First-principles data

Task: estimate the r²SCAN result for interstitial H at the Σ5 (310)[001] symmetric tilt grain boundary in fcc Cu (one H atom per 0.20 nm² of boundary, pulled along its normal at 0 K with the lateral lattice held, 40-site bicrystal 3.6 Å across at its narrowest with boundaries 12 Å apart, strain counted from the clean bicrystal's length).
Answer: distance between the Cu–Cu neighbours stretched most by the load at the highest stress 3.99 angstrom, R_void,max at the highest stress, to the nearest nuclear center 2.1 angstrom and largest lateral relative displacement of neighbouring atom pairs at maximum stress 0.2 angstrom

Task: estimate the r²SCAN result for CuAl2 in I4/mcm (C16 structure, in tension along [001], other stresses relaxed).
Answer: separation of the neighboring copper atoms pulled apart most under tensile loading to 0% strain 2.403 angstrom, separation of the neighboring copper atoms pulled apart most under tensile loading to 1% strain 2.427 angstrom, separation of the neighboring copper atoms pulled apart most under tensile loading to 2.5% strain 2.463 angstrom, separation of the neighboring copper atoms pulled apart most under tensile loading to 5% strain 2.523 angstrom, separation of the neighboring copper atoms pulled apart most under tensile loading to 5.6% strain 2.539 angstrom and separation of the neighboring copper atoms pulled apart most under tensile loading to 6.2% strain 2.554 angstrom